Calculated properties

1. borosilicate glass Si-O scission by HF (aqueous, cluster model SiF3-OB(OH)2), 1 M etchant, 3 more waters treated explicitly, associative channel: ωB97M-V/SMD//B3LYP-D4 (remark: this method missed its lab check; the change with temperature is unreliable) ΔG‡ at 80 °C (maximum rise in G from the reactants or any prior minimum) 39.6 kJ mol⁻¹, log10 of the Eyring rate constant per bond (s⁻¹) at 80 °C and 1 M etchant 7.0
2. gaseous SnMe3(dmae), name: (2-dimethylaminoethoxo)trimethyltin: ωB97M-V//ωB97X-D3(BJ) (remark: not checked against measurements; the ion is at best metastable) vertical photodetachment energy of the anion 1.43 eV
3. amorphous mixed oxide of indium, gallium and zinc in the atomic proportions 5:1:6, Ga atom (with a share of the trapped electrons; neighbours O at 1.96, 1.97 and 1.99 Å; nearest metal Zn at 2.54 Å; 1.52 Å from the defect) at an O vacancy (charge 0; the missing O was bonded to 1 In, 1 Ga and 1 Zn; nearest metals Ga at 1.5 Å, Zn at 1.7 Å, In at 2.4 Å, Zn at 3.2 Å and In at 3.7 Å): r²SCAN ΔSCF (remark: not checked against measurements; a learned potential made the glass) Ga 2p core-level shift (CLS) from the mean Ga binding energy in the pristine film -0.31 eV
4. Ni(100) slab, initially bare, with N surface coverage of 1.0 atoms per square nanometre, reaction 1/2 N2(g) → N(surface), surface unit cell of 0.96 nm²: RPBE//r²SCAN+rVV10 (remark: r2SCAN+rVV10 missed its lab check; its electronic state is in doubt) avg. reaction energy, zero to current coverage -0.56 eV
5. single gas-phase pair of neutral B and W atoms, lowest-energy electronic solution found: scalar-relativistic r²SCAN HOMO energy at 1.6 Å -5.10 eV, HOMO energy at 1.8 Å -5.14 eV
6. amorphous InGaZnO4, 11 O atoms (those within 4 Å of the defect) at interstitial H (charge -1; as H on metal; nearest metals Zn at 1.7 Å, Zn at 1.8 Å, In at 2.2 Å, Zn at 2.5 Å and In at 3.2 Å): DFT (r2SCAN) (remark: not checked against measurements; a learned potential made the glass; usually not the lowest form at this charge; without the cell's charged background, about 0.2 eV higher per unit of positive charge) average O 1s XPS binding-energy shift (initial-state approximation, referenced to the same atoms without the defect) -0.18 eV
7. Ga in place of one Nb atom 4.1 Å below the Si-terminated NbSi2(10-12) surface: r²SCAN+rVV10 on rescaled rev-vdW-DF2 geometries (remark: the same calculation in rev-vdW-DF2 missed its lab check on pure metals) formation energy of substitutional Ga at the Nb site relative to GaH3(g) − 3/2 H2(g) and Nb(s) 2.63 eV
8. beta-gallium sesquioxide in C2/m, monoclinic, oxygen-site carbon neighboring oxygen-site fluorine, charge 0, spin 1/2, on the O site with 3 Ga at a mean 1.91 Å and the O site with 3 Ga at a mean 1.87 Å, about C1 symmetry, nucleus: O with 3 Ga at 1.84 to 1.95 Å, 2.81 Å from the atom with the most spin: hybrid DFT (HSE06) (remark: this charge is never the stable one) principal component of A(¹⁷O) with the smallest absolute value -20.5 MHz, intermediate-magnitude principal value of the ¹⁷O hyperfine tensor -20.6 MHz, ¹⁷O HFC principal value Aii (greatest in magnitude) -39.5 MHz, core contribution to the ¹⁷O Fermi contact term 4.82 MHz
9. fluorinated rutile SnO2(110) surface with F coverage of 9.3 nm⁻², reaction Sn* + 4 F* + HCl(g) → Sn vacancy + SnF3Cl(g) + HF(g) at a top Sn atom (originally bonded to 5 O and 1 F), surface unit cell of 1.29 nm²: ωB97M-V//r²SCAN+rVV10 (remark: r2SCAN+rVV10 missed its lab check on which materials etch; sensitive to the slab's thickness) overall reaction energy per atom removed 5.54 eV
10. amorphous In-Ga-Zn oxide (In:Ga:Zn = 4:1:1), O atom (bonded to 4 In; 3.96 Å from the defect) at an O vacancy holding one H (charge -1; as H on metal; the missing O was bonded to 4 In; nearest metals Ga at 1.7 Å, In at 1.7 Å, In at 1.8 Å, In at 3.2 Å and Zn at 3.6 Å): DFT (r2SCAN) (remark: such values missed their lab check; a learned potential made the glass; it may ionize in a larger cell; metals trap two of the electrons, and in HSE06 such forms are almost never as stable as charge +1) electric quadrupole coupling constant C_Q of the O-17 nucleus 1.81 MHz, asymmetry ηQ of the quadrupole coupling tensor 0.41
11. alpha-aluminum(III) oxide in R-3c, rhombohedral, oxygen divacancy, most stable configuration of each charge state: hybrid DFT (HSE06) (remark: not checked against measurements) relaxation volume in charge state 0 -2.0 Å³, strain derivative of the formation energy in charge state 0 under tensile biaxial strain in the (001) plane 65 meV/%, dE_f/dε for uniaxial stress ∥ [100] (ε > 0 in tension, q = 0, min. over orientations) -2 meV/%, strain derivative of the defect formation energy for uniaxial stress along [100] (tensile strain positive), charge state 0, maximum over defect orientations 44 meV/%
12. interfacial C in the Ir(111)/Ti-TiN(111) coincidence interface (Ti-terminated TiN), 1 solute per 1.02 nm², 16:13 surface unit cell match, twist angle 13.9°, TiN strain 0.8% and 0.8%: DFT-PBEsol (remark: not checked against measurements; an idealized interface, with no sites tried inside the TiN) segregation energy at the most stable site, relative to an interstitial site in bulk Ir (negative = favorable segregation) -2.19 eV
13. gas-phase dissociative ionization e⁻ + HfMe4 → HfMe3 + CH3⁺ + 2 e⁻: PBE0-D3(BJ)//ωB97X-D3(BJ) (remark: not checked against measurements) thermodynamic energy threshold E_thr at 0 K 13.42 eV
14. gaseous Si(OMe)3(OAc), name: (acetato)trimethoxysilane: ωB97M-V//ωB97X-D3(BJ) energy of the optimised cation relative to the vertically ionised molecule -1.01 eV
15. Pca2_1 HfO2 (001) slab in vacuum (6 cation layers), polar c axis, 1×2 cell, 2 OH⁻ on the P+ face and 2 H⁺ on the P− face, 2 Nd_Hf + 1 V_O per 52 Å² cell, Nd in the outermost cation layer of the P+ face: LDA on r²SCAN+rVV10 geometries (remark: the same calculation in r2SCAN+rVV10 missed its lab check; the doped film is only metastable with the dopants in the middle) segregation energy from the film's middle (negative if favorable) -0.542 eV per Nd
16. Ga dangling bond (two As and one O neighbours) near the interface of Al2O3 on Ga-terminated GaAs(001), 0.8 Å into the GaAs from interface 1, the upper cation-terminated (001) face of GaAs against Al2O3, total charge 0, reaction: Ga• + HF → Ga-F + H: RPBE (remark: one path at one site in one model; the released atom ends up bonded, not free; the start is hardly a minimum; not checked against measurements) energy change from the isolated neutral dangling bond and gaseous HF to the initial state 0.67 eV
17. Si32C16O48H32 model of organosilicate glass (SiCOH) in which one bridge in four is CH2, one Xe atom, energetically preferred site in one glass model, centered 3.44 Å from the nearest atom of the unperturbed network, closest approach Xe–H at 3.46 Å, guest at rest: r²SCAN+rVV10 (remark: the glass is a bond-switching model) highest harmonic normal-mode frequency of the gas species with the glass network fixed 40 1/cm, harmonic wavenumber ν̃ of the 2nd highest guest mode in a rigid glass matrix 20 1/cm, 3rd highest harmonic frequency of the guest (host atoms fixed) 10 1/cm
18. m-hafnium(IV) oxide, oxygen-site nitrogen neighboring a hydrogen interstitial defect, at the O site with 3 Hf neighbors (average distance 2.08 Å), spin moment 1 μB in the +3 charge state and 0 μB in the +2 charge state, with the +3 charge state in a metastable structure: hybrid DFT (HSE06) (remark: it has rearranged away from the named sites; one charge is never the lowest (negative U); the pair isn't bound at some charges; the host itself traps this carrier about as well) E(3+/2+) - E_VBM 0.54 eV, E_CBM - E(3+/2+) 5.18 eV
19. electron-induced cleavage of a free IrCl(CO)3 molecule into neutral IrCl(CO)2, the CO⁺ fragment ion and 2 outgoing electrons: r²SCAN-D4//ωB97X-D3(BJ) (remark: not checked against measurements) thermodynamic energy threshold E_thr at 0 K 15.38 eV
20. amorphous In-Ga-Zn oxide (In:Ga:Zn = 2:1:2), Zn atom (bonded to 4 O; 3.79 Å from the defect) at an O vacancy (charge +2; the missing O was bonded to 2 In and 2 Zn; nearest metals Zn at 1.8 Å, In at 2.3 Å, Zn at 2.9 Å, In at 2.9 Å and Zn at 3.2 Å): LAK on r²SCAN geometries (remark: such values missed their lab check; a learned potential made the glass) ⁶⁷Zn quadrupolar coupling constant C_Q 19.5 MHz
21. gaseous Hf(NEt2), name: (diethylamido)hafnium: ωB97M-V//ωB97X-D3(BJ) energy of the optimised cation relative to the vertically ionised molecule -0.15 eV
22. the gas-phase dissociative electron attachment e⁻ + ScEtCl2 → ScEtCl + Cl⁻: B2GP-PLYP-D3(BJ)//ωB97X-D3(BJ) (remark: not checked against measurements) thermodynamic energy threshold E_thr at 0 K 1.95 eV
23. non-defect Al-O bond near the interface of a-In3GaZn2O8 covered by a-Al2O3, 0.0 Å into the amorphous Al2O3 from interface 1, total charge 0, reaction: among the atoms of Al-O + H2, a step that breaks In-O, In-O, Zn-O, O-Al, O-Al, Al-O and H-H and forms Ga-H, Ga-O, In-H, Zn-O, Zn-O, O-Al, O-H and Al-O: RPBE (remark: one path at one site in one model; a more direct path may be much lower; may include a change elsewhere in the stack; not checked against measurements) forward activation energy 2.40 eV, reverse barrier 2.23 eV
24. tetragonal (P4mm) PbTiO3(001) sandwiched between SrO-terminated SrRuO3(001) electrodes under short-circuit conditions, 17 cation planes thick, ending in TiO2, cubic perovskite SrRuO3 strained to fit the film, abrupt single-domain model, with Zr in place of all the outermost cations at its top interface, polarized away from the top interface: HSE06 band edges on the r²SCAN+rVV10 line-up (remark: this method missed its lab check; sensitive to spin; carriers spilled into the film in r2SCAN+rVV10, so barriers and fields reflect a pinned band edge, not the interface) EC − EF at the interface that the polarisation points away from 1.46 eV, electron barrier height for polarization directed toward the interface 0.11 eV, hole Schottky barrier height with polarization pointing away from the interface 1.41 eV, Schottky barrier for holes ΦBp (P toward the contact) 2.77 eV
25. Si(100)-(2×1), with one H on each dimer atom, bis(cyclopentadienyl)ruthenium adsorbed, 1.18 nm² cell: ωB97M-V//r²SCAN+rVV10 (remark: not checked against measurements) molecular adsorption energy (negative if bound) -0.67 eV
26. gaseous iPr-fmd, name: the neutral radical of the N,N'-diisopropylformamidinato ligand: ωB97X-D3(BJ) zero-point vibrational energy (ZPVE) 5.839 eV
27. D022 tantalum trialuminide, tetragonal D0_22-ordered, space group I4/mmm (No. 139): DFT-PBEsol (remark: not checked against measurements) a-axis ρ₀λ figure of merit in the constant-mean-free-path approximation 60.9 ×10⁻¹⁶ Ω m², (ρ₀λ)_c, constant mean free path 43.5 ×10⁻¹⁶ Ω m², direction-averaged ρ₀λ product (constant mean free path approximation) 53.8 ×10⁻¹⁶ Ω m²
28. ligand-transfer intermediate in the gas-phase reaction WF6 + TiCl4 → WClF5 + TiCl3F, singlet, with both the reactant and the product bonds: ωB97M-V//ωB97X-D3(BJ) (remark: not checked against measurements) relative enthalpy ΔH at 298 K (isolated reactants taken as zero) 52.1 kJ mol⁻¹
29. gas-phase reaction ZnH(OH) → Zn + H2O: transition-state theory on ωB97M(2)//PBE0-D3(BJ) (remark: not checked against measurements; the program warned about an electronic state) lg(k∞/s⁻¹) at T = 200 °C -17.6, lg(k∞/s⁻¹) at T = 300 °C -12.1, lg(k∞/s⁻¹) at T = 400 °C -8.2
30. Ti⁺ + Cl⁻ ion-pair channel in gas-phase electron–TiCl collisions: B2GP-PLYP-D3(BJ)//ωB97X-D3(BJ) (remark: not checked against measurements) thermodynamic energy threshold E_thr at 0 K 7.58 eV
31. GaN in F-43m, Si on Ga's site at the intrinsic stacking fault on (111), charge +1: DFT (r2SCAN) (remark: not checked against measurements) dopant segregation energy at the site closest to the fault plane, taken from the side of the polar fault with the lower dopant energy, negative values meaning segregation is favored 0.093 eV, minimum segregation energy over sites near the planar fault, for the side of the polar fault on which the defect has the lower energy, negative if bound to the fault 0.006 eV
32. bare (110)-oriented tungsten surface, N atom (bonded to 2 H and C, and to W of the surface) of intact adsorbed aniline, adsorbed at an areal density of 0.88/nm²: RPBE ΔSCF on r²SCAN+rVV10 geometries (remark: its lab check passed, but had no case like this) nitrogen 1s electron binding energy below the Fermi level after calibration against a single experimental peak 400.51 eV